First-principles data

Calculations on orthorhombic Ni<sub>2</sub>BC (space group Pmma, orthorhombic) ((1,1) superlattice) with GGA-PBEsol yield an average distance d<sub>avg</sub> from C to the 2 nearest atoms of 1.531 Å.